DFT results

Crystal & Space group & Case & Method & Remark & Result \\
\hline
AuAg & Imma & (001) surface, 12.1 Å film & r2SCAN & - & electron work function 4.54 eV \\
monoclinic Ba3Pt7B2 & C2/m, #12 & neutral platinum vacancy (V_{Pt}) (13-fold site), simulation box of 36 atoms & r2SCAN & - & max. displacement of host atoms 0.141 angstrom \\
trigonal Ti2HfCN2 & P-3m1, #164 & phosphorus replacing nitrogen (P_{N}) (site 3 of 3), 1-in-16 replacement & r2SCAN & - & ΔE_sub 4.26 eV \\
cubic CoNiZn2 & Fm-3m, #225 & (110) facet, slab thickness = 6.0 Å & PBEsol & - & average nearest-neighbor distance ⟨dNN⟩ 2.420 angstrom; film thickness t from the outermost nuclear positions 4.203 angstrom; minimum interatomic distance 2.382 angstrom \\
monoclinic Sb6SeTe8 & C2/m, #12 & atomically thin sheet, 2 ML & PBEsol+D3(BJ) & - & valence band maximum below the vacuum level 4.84 eV \\
Co2NiAl5 & I4mm & (100) surface, 9.9 Å film & r2SCAN+rVV10 & - & electronic density of states near the Fermi level (within about 0.2 eV) 0.500 states/eV per atom \\
monoclinic Ti2TeSe6 & C2/m, #12 & atomically thin sheet, 2 ML & LDA & - & electron affinity 5.50 eV \\
monoclinic BiAs3S6 & P21/m, #11 & atomically thin sheet, layer number N = 1 & optB86b-vdW & - & electron affinity 4.61 eV \\
hexagonal Hf3Zr3GaSb2 & P-62m, #189 & (10-10) facet, slab thickness = 19.5 Å & r2SCAN & - & E_surf 1.76 J m⁻² \\
ScSb & P63/mmc & neutral Sb vacancy (site 1 of 2), 32-atom cell, Sb-rich & HSE06 & doubtful: it includes the strain energy of another functional's geometry & formation enthalpy 3.52 eV \\
triclinic W2Mo13 & P-1, #2 & neutral molybdenum vacancy (V_{Mo}) (site 6 of 7), 30-atom supercell, Mo-rich conditions & PBEsol & - & formation enthalpy 3.16 eV \\
SrCo2Ga5 & Immm & (100) surface, 5.9 Å film & r2SCAN+rVV10 & - & E_surf 1.41 J m⁻² \\
ZrSc2Sn & P4/mmm & - & r2SCAN & - & average volume per atom 22.5 Å³/atom \\
orthorhombic Nb3AgHg & Fmm2, #42 & - & PET-MAD-S 1.6 (machine-learned potential) & - & G_VRH 39.49 GPa; modulus of elasticity (Hill average) 107.4 GPa; energy of mixing ΔE_mix (reference states: Nb3Ag2 and Nb3Hg2, both in space group I4/mmm) -22.65 meV atom⁻¹; Poisson's ratio (Hill) 0.360; longitudinal acoustic velocity (polycrystalline average) 4.125 km/s; polycrystalline shear wave velocity 1.931 km/s \\
NiAs-type PtSn & - & iron replacing platinum (Fe_{Pt}), 1-in-16 replacement & r2SCAN & - & a 4.138 angstrom; lattice parameter c 5.458 angstrom; ⟨d⟩ from the doped site to its 8 NNs 2.715 angstrom; change in average atomic volume -0.309 % \\
tetragonal NiAl5 & P4/mmm, #123 & - & PBEsol+DMFT & - & largest lasting magnetic moment of any d shell in the paramagnetic regime 0.044 μB; largest instantaneous d-shell magnetic moment 0.947 μB; mass enhancement m*/m 1.049 \\
orthorhombic ZnSiN2 & Pna21 & Ag substituting for Zn, 1 in 8 & OFR2 & doubtful: it includes the strain energy of another functional's geometry & ΔE_sub 3.47 eV \\
Ba3LaAg4 & P4/mmm & - & PBEsol & - & average volume per atom 30.5 Å³/atom \\
Mo3Al2C & P4132 & Tl substituting for Al, 1 in 8 & r2SCAN-L & - & electronic density of states near the Fermi level (within about 0.4 eV) 0.661 states/eV per atom \\
rhombohedral Sc4RhPt2Pd & R-3m, #166 & neutral platinum-on-palladium antisite defect (Pt_{Pd}), simulation box of 32 atoms & r2SCAN & - & average nearest-neighbor outward relaxation at the defect site -0.010 angstrom; max. displacement of host atoms 0.019 angstrom \\
rhombohedral Ca3LaAl8 & R3m, #160 & - & HSE06 & - & heat of formation -0.39 eV/atom \\
monoclinic Ca2LaYGa4Si4 & C2/m, #12 & - & HSE06 & - & average volume per atom 21.6 Å³/atom \\
monoclinic BaRuO4 & P21/c, #14 & fluorine replacing oxygen (F_{O}) (site 4 of 4), 1-in-16 replacement & SevenNet-l3i5+D3(BJ) (machine-learned potential) & - & ΔE_sub -1.26 eV \\
orthorhombic HfZr2AlC & Cmc21, #36 & - & r2SCAN & - & calculated density 7.425 g/cm3; average nearest-neighbor distance ⟨dNN⟩ 2.414 angstrom; a 3.386 angstrom; cell length b 11.58 angstrom; lattice parameter c 9.127 angstrom; mean interatomic distance between zirconium and its 2 nearest neighbouring atoms 2.320 angstrom \\
FeCo5Ni12 & Cmmm & (010) surface, 10.5 Å film & PBEsol & - & calculated electronic band gap 0.00 eV \\
Ba2Cu2CoO2SeS & Cmmm & - & PET-OMat-S (machine-learned potential) & doubtful: it relaxed to a cell whose proportions differ from the given one's by over 8% & average volume per atom 18.3 Å³/atom \\
tetragonal NbNi2Si2 & I4/mmm, #139 & (100) facet, slab thickness = 3.6 Å & HSE06 & - & electron work function 4.45 eV \\
trigonal ScInW2O8 & P-3m1, #164 & - & HSE06 & - & average volume per atom 18.7 Å³/atom \\
orthorhombic CeAgSi2 & Cmcm, #63 & (001) facet, slab thickness = 8.3 Å & PBEsol & - & net spin moment 0.17 μB per atom \\
monoclinic W2As3 & C2/m, #12 & nickel replacing tungsten (Ni_{W}) (6-fold site), 1-in-12 replacement & vdW-DF3-opt2 & - & electronic density of states near the Fermi level (within about 0.4 eV) 0.404 states/eV per atom \\
tetragonal Rh5Ni & P4/mmm, #123 & - & r2SCAN & - & a 2.681 angstrom; lattice parameter c 11.03 angstrom; calculated density 12.01 g/cm3; average nearest-neighbor distance ⟨dNN⟩ 2.618 angstrom; minimum interatomic distance 2.555 angstrom \\
monoclinic LiAlP2S6 & C2/c, #15 & atomically thin sheet, layer number N = 1 & r2SCAN & - & calculated electronic band gap 3.38 eV \\